DFT results

Pt5Cd (No. 123) was studied in MACE-MPA-0 (machine-learned potential), where its VRH shear modulus G equals 56.06 GPa, its VRH-averaged elastic modulus E equals 154.4 GPa, its second-order elastic constant C11 equals 291.4 GPa, its second-order elastic constant C12 equals 143.1 GPa, its second-order elastic constant C13 equals 188.1 GPa and its second-order elastic constant C33 equals 256.3 GPa.
Within r²SCAN, wurtzite GaAs (No. 186) ([0001]–[11-20] shear strain: +6.75%) is found to have a theoretical lowest direct band-gap energy E_dir of 0.800 eV. Experimentally, unstrained GaAs (zincblende, F-43m) has a band gap of 1.42 eV (298 K).
Zr2O (No. 58) was studied in optB86b-vdW, where its theoretical energy gap equals 0.0 eV.
Within HSE, HfCu2Zn (No. 123) (same cell size and shape as HfIr2Zn) is found to have a theoretical energy gap of 0.0 eV.
Cs2SICl3Br2 (No. 42) was studied in r²SCAN, where its V/N equals 34 Å³/atom.
BiGaO3 (No. 8) was studied in HSE, where its E_form equals -1.6 eV atom⁻¹.
Within GGA-PBEsol, Pt3Pd (I4/mmm) (-1.5% biaxial strain in the (001) plane) (remark: without LO-TO splitting) is found to have a highest phonon wavenumber at q = 0 (without LO–TO splitting) of 209 cm-1.
Within MACE-MPA-0 (machine-learned potential), NiCu2Si (No. 139) is found to have an E_form of -0.2 eV atom⁻¹.
Ba4Pt4Zn3Cd (Imm2) was studied in r²SCAN, where its E_form equals -0.7 eV atom⁻¹.
Within WC, MgCd5S4Se2 (No. 8) is found to have a harmonic mean of the directional hole effective masses of 0.358 m0.
Within r²SCANh, Ag2CdSnSTe3 (Cm) is found to have a theoretical lowest direct band-gap energy E_dir of 0.655 eV.
Within HSE03, Ga2AlAs3 (No. 119) (under an applied pressure of 1.5 GPa) is found to have a theoretical energy gap of 1.7 eV.
Within HSE03, HfScAu8Zn2 (P-1) is found to have a theoretical energy gap of 0.0 eV.
GeSbSe3 (No. 148) was studied in sX-LDA, where its theoretical energy gap equals 0.4 eV.
TiGeTe4 (No. 18) was studied in optB86b-vdW (remark: doubtful: it includes the strain energy of another functional's geometry), where its mixing enthalpy with respect to Pbcn GeTe2 and Pbcn TiTe2 equals 10.21 meV per atom.
YNi4Sn (Cmmm) (on the lattice of YNi4Ge) was studied in GGA-PBEsol (remark: without LO-TO splitting), where its highest phonon wavenumber at q = 0 (without LO–TO splitting) equals 390 cm-1.
Na2HgSnS4 (No. 82) was studied in r²SCAN, where its electron effective mass m* equals 0.31 m0.
Ba2Mn2Ni2Sb3As (C2) was studied in PBEsol+DMFT, where its maximum dynamically screened moment of a d shell in the paramagnetic state equals 3.257 μB and its highest instantaneous on-site magnetic moment of the d electrons equals 3.452 μB.
Within TASK, Be2Si2P3Sb (No. 5) is found to have a theoretical energy gap of 1.3 eV.
MgCu4P2 (No. 136) (-2.4% equibiaxial strain in (001), other strain components zero) was studied in SevenNet-0 (machine-learned potential), where its ΔE vs. the undeformed cell equals 12.13 meV per atom and its mean in-plane stress σ_∥ (positive = tensile) equals -6.513 GPa.
Within SCAN+rVV10, BaAl2O4 (No. 40) (under biaxial strain of +1% in the (001) plane) is found to have a theoretical energy gap of 4.4 eV. In the lab, unstrained BaAl2O4 (P63) shows a band gap of 5.8 eV (approximate).
In4BNP4 (No. 160) was studied in PET-OMAD-S (machine-learned potential), where its bulk modulus equals 80 GPa.
Within MACE-MPA-0 (machine-learned potential), LaInSeS (Pm) (remark: without LO-TO splitting) is found to have a highest phonon wavenumber at q = 0 (without LO–TO splitting) of 177 cm-1.
In2Ga4PAs5 (No. 25) was studied in LDA, where its V/N equals 23 Å³/atom.